Simulation summary

When rutile WO2 in P42/mnm is calculated with r2SCAN meta-GGA, the ΔEf is -2.01 eV per atom. Measurements on WO2 (P21/c) find a formation enthalpy of -587 kJ/mol, or -2.03 eV/atom.

We ran DFT (PBEsol) on AgInCuSn in Pm and found that its ΔEf is 0.06 eV per atom.

We ran DFT (PBE) on MgSnO2 in No. 6 and found that its ΔEf is -1.82 eV per atom.

When wurtzite magnesium sulphide in No. 186 (initial structure: wurtzite) is calculated with MACE-MPA-0 (machine-learned potential), the ΔEf is -1.43 eV per atom. In experiments on MgS (Fm-3m), the formation enthalpy is -346 kJ/mol (298.15 K).

When Y2Sc2InN5 in P1 (P1 order with 53% unlike pairs) is calculated with DFT (PBEsol), the ΔEf is -1.51 eV per atom.

When MoWSi2C4 in No. 156 (ordered, space group P3m1, 30% unlike pairs) is calculated with WC (remark: doubtful: it includes the strain energy of another functional's geometry), the ΔEf is 0.24 eV per atom.

We ran DFT (PBE) on Al2PSb in No. 156 and found that its ΔEf is -0.30 eV per atom.

We ran PW91 on HfZn4GeSi2N8 in No. 1 (remark: doubtful: it includes the strain energy of another functional's geometry) and found that its ΔEf is -0.66 eV per atom.

We ran DFT (PBE) on fluorite silicon dioxide and found that its ΔEf is -1.54 eV per atom. In experiments on SiO2 (alpha quartz, P3121), the formation enthalpy is -910.94 kJ/mol.

When La3CaAs3S in No. 187 is calculated with MACE-MPA-0 (machine-learned potential), the ΔEf is -1.41 eV per atom.

When MoW3Se3Te5 in No. 6 is calculated with r2SCAN+D3(BJ), the ΔEf is -0.31 eV per atom.

We ran PET-OMat-S (machine-learned potential) on Sn2AuPd in No. 164 and found that its ΔEf is -0.36 eV per atom.